## lanthanum bismuth oxide La3BiO6 in R-3
r2SCAN results
energy of formation: -3.05 eV per atom

## film of R-3c Ga2O3(01-12) on F-43m AlP(110)
r2SCAN+rVV10 results
work of separation: 1.44 J/m²
shortest distance across: 1.70 Å
interface dipole: -1.01 eV

## film of I4_1/amd HfSiO4(100) on Fm-3m Na2O(111)
r2SCAN+rVV10 with HSE06 band edges results
valence offset (film less substrate): -2.35 eV
conduction offset (film less substrate): 1.34 eV

## R-3m Sb2Te3(0001) on F-43m CdS(111)A
r2SCAN+rVV10 with HSE06 band edges results
valence offset (film less substrate): 0.766 eV
conduction offset (film less substrate): -1.13 eV

## film of I4_1/amd YVO4(100) on I4/mcm TlInTe2(110)
r2SCAN+rVV10 results
work of separation: 0.350 J/m²
shortest distance across: 2.74 Å
interface dipole: 0.249 eV

## film of Pnma BaH2(100) on P4mm BaTiO3(100)
r2SCAN+rVV10 with HSE06 band edges results
valence offset (film less substrate): 1.54 eV
conduction offset (film less substrate): 2.14 eV

## film of P-3m1 TiTe2(0001) on Fm-3m PbSe(111)
r2SCAN+rVV10 results
remark: this method failed a lab check: work of separation
work of separation: 0.265 J/m²

## film of Pnma MgB4(100) on R-3m Bi2Te3(0001)
r2SCAN+rVV10 with HSE06 band edges results
valence offset (film less substrate): 1.67 eV
conduction offset (film less substrate): 2.09 eV